BLYP predicts that TiZn2Sb [P4/mmm] has an electronic DOS in a window of about ±0.2 eV centered on the Fermi energy of 0.776 states/eV per atom. r²SCAN+rVV10 gives Br6K2Mo [R-3, #148] a net spin moment of 0.22 μB per atom. DFT-r2SCAN gives Al2Ti [P2/m, #10] an electron-phonon coupling constant λ of 0.272 and an electron mean free path λ (300 K) of 8.545 nm. PBEsol+DMFT predicts that BaN2Ti [P4/nmm, #129] (same cell size and shape as BaHfN2) has a calculated bandgap energy of 1.60 eV. MS-B86bl predicts that Ir2RuW [P4/mmm, #123] has an electronic DOS in a window of about ±0.2 eV centered on the Fermi energy of 0.461 states/eV per atom and a mean carrier speed at the Fermi energy of 5.604 10⁵ m/s. DFT-r2SCAN predicts that Sc2Ni3Rh3B4 [Cmmm] has a cell volume per atom of 11.5 Å³ per atom. DFT-PBEsol gives CsNa2P [Pmmn, #59] a S-wave velocity of the polycrystalline material of 1.723 km s⁻¹ and a Debye characteristic temperature from elastic data of 181.9 K. HSEsol gives GaIn2SeTe2 [P-3m1, #164] (under biaxial strain of -1.5% in the (11-20) plane) a strain energy of 1.455 meV/atom and an average in-plane normal stress (+ tensile, − compressive) of -0.612 GPa. EAM (force field) gives L10 AuCu a min. optical phonon freq. at Γ (imag. as negative) of 138.6 cm^-1. DFT-r2SCAN predicts that AlKSeTe [I212121, #24] has an εs of 8.6. TASK predicts that Ag2CdSeSiTe3 [Cm, #8] (under biaxial strain of -1.2% in the (100) plane) has a calculated bandgap energy of 1.32 eV. AM05 predicts that CdMg3Zn4Zr4 [I4mm, #107] has a calculated bandgap energy of 0.00 eV.